DFT results

tetragonal FeRh2Pt (No. 119), (100) facet, 7.6 Å film by DFT-PBEsol → density of states within about 0.2 eV of the Fermi level 1.267 states/eV per atom, spin polarisation near the Fermi level -3.43 %, largest spin moment on one atom 3.071 μB
hexagonal La3NiAl5 (No. 189), Sn-for-Al substitution (SnAl) (6-fold site), 20% Sn by DFT (LDA) → density of states within about 0.4 eV of the Fermi level 0.651 states/eV per atom
NiCuSb2 (P-3m1), (10-10) surface, 10.5 Å film by PET-MAD-S 1.6 (machine-learned potential) → surface energy 0.77 J/m²
rhombohedral Mo6Ni7 (No. 166), (10-11) facet, 12.1 Å film by DFT (LDA) → work function 4.31 eV
TiCo2P2 (P-3m1), (11-20) surface, 3.6 Å film by PBEsol+DMFT → largest instantaneous moment of a d shell 1.609 μB
monoclinic Sr3In11 (No. 12), La-for-Sr substitution (LaSr) (12-fold site), 1 in 6 by DFT-HSE06 → density of states within about 0.4 eV of the Fermi level 0.329 states/eV per atom
monoclinic Sc3HfO6 (No. 11) by DFT-PBEsol → elastic Debye temperature 580.4 K
rhombohedral Cd2HgSe3 (No. 146), neutral Cd on the Hg site (CdHg) (site 2 of 2), 24-atom cell by DFT-r2SCAN → calculated widest gap near the Fermi level 0.585 eV, calculated gap between filled and empty levels 0.585 eV
A15 niobium-germanium, Fe-for-Nb substitution (FeNb), 1 in 24 by r²SCAN+rVV10 → density of states within about 0.4 eV of the Fermi level 0.940 states/eV per atom
tetragonal ordered HgSe0.2Te0.8 (No. 82), (100) facet, 20.3 Å film by HSE12s → electron affinity 4.52 eV
In6TeS2Se3 (Cm) by r²SCAN+D3(BJ) → volume 29.7 Å³ per atom
BaIr4Ge6 (I-42m), neutral Ge vacancy (site 2 of 2), 33-atom cell, from the pure elements by SevenNet-0 (machine-learned potential) → formation energy 0.65 eV
rhombohedral RbNdS2 (No. 166) by DFT-r2SCAN → largest spin moment on one atom 2.694 μB
tetragonal Sr2Pd4As3 (No. 119), In-for-Pd substitution (InPd) (3-fold site), 1 in 20 by DFT-r2SCAN → density of states within about 0.4 eV of the Fermi level 0.354 states/eV per atom
tetragonal Ti2NbRh3 (No. 123), (110) facet, 4.1 Å film by optB88-vdW → density of states within about 0.2 eV of the Fermi level 1.205 states/eV per atom
orthorhombic La5GdPtMg2 (No. 38) by DFT-PBEsol → mean distance from Gd to its 2 nearest neighbours 3.316 Å